Computed values

orthorhombic CaMnB$_4$ (Pbam)
functional: DFT (r2SCAN)
enthalpy of formation: -0.4 eV/atom

monoclinic InUCl$_5$ (C2/c)
functional: r²SCAN+U
enthalpy of formation: -1.8 eV/atom

TaNbWRu (F-43m)
functional: DFT (r2SCAN)
enthalpy of formation: -0.3 eV/atom

rhombohedral K$_8$Tl$_{11}$ (R$\bar{3}$c)
functional: DFT (r2SCAN)
enthalpy of formation: -0.2 eV/atom

monoclinic Rb$_2$CaUTe$_4$ (P2/m)
functional: r²SCAN+rVV10
enthalpy of formation: -1.4 eV/atom

PdAgZn4 (Cmmm)
functional: DFT (r2SCAN)
enthalpy of formation: -0.2 eV/atom

Nd(HSeO3)(SeO3)·2H2O (P212121)
functional: r²SCAN+rVV10
enthalpy of formation: -1.5 eV/atom

monoclinic Cr$_6$(P$_3$O$_{10}$)(P$_2$O$_7$)$_2$ (P2$_1$/m)
functional: r²SCAN+U
enthalpy of formation: -2.3 eV/atom

trigonal CsMgAsCl$_6$ (P312)
functional: r²SCAN+rVV10
enthalpy of formation: -1.6 eV/atom

Fe2Ir (C2/m)
functional: DFT (r2SCAN)
enthalpy of formation: -0.1 eV/atom

monoclinic K$_2$(NH$_3$)H$_2$ (Cm)
functional: r²SCAN+rVV10
enthalpy of formation: -0.3 eV/atom

cubic MoCo$_4$Pt (F$\bar{4}$3m)
functional: DFT (r2SCAN)
enthalpy of formation: 0.0 eV/atom

La2ScZrO (P4/mmm)
functional: DFT (r2SCAN)
enthalpy of formation: -1.2 eV/atom

LiTl2VCl5 (Cmc21)
functional: r²SCAN+U+rVV10
enthalpy of formation: -1.5 eV/atom

Ba3Sr5Cu6Co2O24 (Cm)
functional: DFT (r2SCAN)
enthalpy of formation: -1.6 eV/atom

tetragonal LaAuBi$_2$ (I4/mmm)
functional: r²SCAN+rVV10
enthalpy of formation: -0.7 eV/atom